Simulation summary

Compound  Case  Theory  Remark  Stable charge state at the VBM of Si₀.₇₅Ge₀.₂₅ [e]  Charge state with the lowest formation energy for EF at the CBM of Si₀.₇₅Ge₀.₂₅ [e]
a Si vacancy near the interface of pseudomorphic Si0.75Ge0.25 on Si(001)  2.1 Å into the Si0.75Ge0.25 from interface 1, at a site bonded to 4 Si  DFT-HSE06  one site in one model; shallow levels aren't counted; a nearby site is lower; a lower state of another sort isn't counted  0.00  -2
N dangling bond (backed by two Si) near the interface of nitrided SiO2 on Si0.75Ge0.25(110) strained to Si  z = 0.2 Å into Si₀.₇₅Ge₀.₂₅, with z = 0 at interface 2  DFT-HSE06  one site in one model; shallow levels aren't counted; the defect moves or rebonds away from this site  1  0.00